Simulation summary

Crystal & Symmetry & Theory & Result \\
\hline
Na2VBr2Cl2 & Cmmm, No. 65 & r2SCAN+U+rVV10 & average electron effective mass 3.80 mₑ \\
Sr3Cu4Ga2 & C2/m, No. 12 & DFT-r2SCAN & visible light transmission (VLT) through a 10 nm film 37 %; width of the hyperbolic frequency range 0.00 eV; average interband ε₂ between 800 and 2500 nm 35 \\
Mo2GaC MAX phase & - & DFT-r2SCAN & n(C 2p) per atom summed over filled states 3.1; normalized first moment of the occupied C 2p projected density of states about E_F -5.77 eV \\
Sc2NiPtC & P4/mmm, No. 123 & DFT-r2SCAN & imaginary part of the interband dielectric function at 3 eV 7.8; imaginary part of the interband dielectric function at 5 eV 8.9 \\